compound, symmetry, system, theory, remark, result
LaZn, Pm-3m, -, r²SCAN, -, c44 36.82 GPa; polycrystalline Poisson's ratio ν (Hill average) 0.268; vL (polycrystal) 3.659 km s⁻¹; aggregate shear-wave velocity VS 2.061 km s⁻¹; θD from the mean sound velocity 229.0 K
MnZnTe2, P-3m1, -, MACE-MPA-0 (machine-learned potential), -, c44 8.26 GPa; polycrystalline Poisson's ratio ν (Hill average) 0.400; vL (polycrystal) 3.127 km s⁻¹; aggregate shear-wave velocity VS 1.277 km s⁻¹; θD from the mean sound velocity 148.0 K
BaCd2PAs, P4mm, same cell size and shape as BaCa2PAs, GGA-PBE, doubtful, c44 6.36 GPa; polycrystalline Poisson's ratio ν (Hill average) 0.226; vL (polycrystal) 2.323 km s⁻¹; aggregate shear-wave velocity VS 1.382 km s⁻¹; θD from the mean sound velocity 137.0 K
YPS4, I-4, -, PET-OMAD-S (machine-learned potential), doubtful: the cell is unstable against strain in DFT, c44 17.51 GPa; polycrystalline Poisson's ratio ν (Hill average) 0.270; vL (polycrystal) 4.164 km s⁻¹; aggregate shear-wave velocity VS 2.339 km s⁻¹; θD from the mean sound velocity 276.3 K
wurtzite InAs, P63mc, -, GFN1-xTB (tight binding), -, c44 11.42 GPa
Fe3Au, Pm-3m, -, r²SCAN, -, c44 1.22 GPa; maximum spin magnetic moment on a single atom 3.046 Bohr magnetons; polycrystalline Poisson's ratio ν (Hill average) 0.494; vL (polycrystal) 3.760 km s⁻¹; aggregate shear-wave velocity VS 0.408 km s⁻¹; θD from the mean sound velocity 58.29 K
Al3P2Sb, P3m1, -, GGA-PBEsol, -, c44 32.36 GPa; polycrystalline Poisson's ratio ν (Hill average) 0.278; HV (empirical estimate) 5.622 GPa; vL (polycrystal) 6.184 km s⁻¹; aggregate shear-wave velocity VS 3.431 km s⁻¹; θD from the mean sound velocity 399.2 K
Ba3TaZr2O9, P4/mmm, -, MACE-MPA-0 (machine-learned potential), -, c44 72.38 GPa
Al2AsSb, P4/mmm, same cell size and shape as Al2PSb, PET-MAD-S 1.6 (machine-learned potential), -, c44 25.06 GPa; polycrystalline Poisson's ratio ν (Hill average) 0.309; vL (polycrystal) 5.225 km s⁻¹; aggregate shear-wave velocity VS 2.748 km s⁻¹; θD from the mean sound velocity 336.8 K
NaLiS2, P6_3/mmc, -, GGA-PBEsol, -, c44 0.24 GPa; isotropic shear modulus μ (Hill approximation) 9.13 GPa; Hill-averaged Young's modulus 25.06 GPa
Sn2PtS5Se, P3m1, -, PET-OMat-S+D3(BJ) (machine-learned potential), -, c44 11.66 GPa; polycrystalline Poisson's ratio ν (Hill average) 0.256
EuNi2GaSi, I4mm, -, PET-OMat-S (machine-learned potential), -, c44 48.92 GPa